Computed values

r2SCAN gives Ti5Si3(0001)/Si(111) contact with Al dopant atoms on interfacial Si sites (areal density 1.95 × 10¹⁴ cm⁻²) (remark: another sort of site lies lower; the contact is strongly strained; an idealized interface; this method failed its lab check) a dopant segregation energy (interface minus Si bulk) of -1.24 eV, an E(solute at interface) − E(solute in bulk Ti5Si3) of -1.31 eV and a partitioning energy (bulk Ti5Si3 minus bulk Si) of 0.07 eV.

r2SCAN predicts that P in place of Si at the interface of SiO2 on Si(001), rough model (0.84×10¹⁴ per cm²) (remark: another sort of site lies lower; a nearly equal site gives another shift; an idealized interface; this method failed its lab check) has a dopant segregation energy (interface minus Si bulk) of -0.10 eV.

r2SCAN gives TiC(111)/4H-SiC(0001) interface with interstitial fluorine (areal density 3.05 × 10¹⁴ cm⁻²) (remark: the reference site may not be converged; a lone dopant may differ; an idealized interface; this method failed its lab check on Si and Ge) an impurity segregation energy at the interface with respect to the 4H-SiC bulk of -4.24 eV, an E(solute at interface) − E(solute in bulk TiC) of -1.68 eV and an impurity energy difference between bulk TiC and bulk 4H-SiC, E(TiC) − E(4H-SiC) of -2.56 eV.

r2SCAN predicts that TiSi(001)/Si(111) contact with Te dopant atoms on interfacial Si sites (areal density 0.49 × 10¹⁴ cm⁻²) (remark: the contact is strongly strained; an idealized interface; this method failed its lab check) has a dopant segregation energy (interface minus Si bulk) of -1.63 eV and an E(solute at interface) − E(solute in bulk TiSi) of -1.08 eV.

HSE06 predicts that selenium substituted for arsenic at the interface of Al0.5Ga0.5As grown on GaAs(001) (areal density 1.56 × 10¹⁴ cm⁻²) has an E(solute at interface) − E(solute in bulk GaAs) of -0.07 eV, an E(solute at interface) − E(solute in bulk Al0.5Ga0.5As) of 0.02 eV and a partition energy E_part (in Al0.5Ga0.5As − in GaAs) of -0.09 eV.

r2SCAN gives a substitutional Be impurity (Ge or Si site) at the Ge-on-Si(110) interface (areal density 1.59 × 10¹⁴ cm⁻²) a dopant segregation energy (interface minus Si bulk) of -1.14 eV, a dopant segregation energy (interface minus Ge bulk) of 0.17 eV and an impurity energy in bulk germanium relative to bulk silicon of -1.31 eV.

r2SCAN predicts that sulfur substituting for nitrogen at the Pt(311)/GaN(10-10) interface (areal density 2.02 × 10¹⁴ cm⁻²) (remark: the reference site may not be converged; a lone dopant may differ; an idealized interface; this method failed its lab check on Si and Ge) has an E(solute at interface) − E(solute in bulk GaN) of -2.64 eV.

r2SCAN gives Hf replacing Si at the interface between Si(111) and SiO2, abrupt interface structure (areal density 0.49 × 10¹⁴ cm⁻²) (remark: a nearly equal site gives another shift; an idealized interface; this method failed its lab check) a dopant segregation energy (interface minus Si bulk) of -4.24 eV and an upward shift of the SiO2 band edges relative to silicon caused by the dopant of -0.09 eV.